Computed values

[DFT (PBEsol)] Co5Al [Cmmm]: formation energy per atom = -0.1 eV per atom
[r²SCAN+SOC] Ba2AuBi [Fm-3m]: formation energy per atom = -1.0 eV per atom
[optPBE-vdW] ordered Ba1.5Sr0.5H3Br [Cm]: formation energy per atom = -1.1 eV per atom
[TM] Pt2CdGa [P4/mmm]: V/N = 16 Å3/atom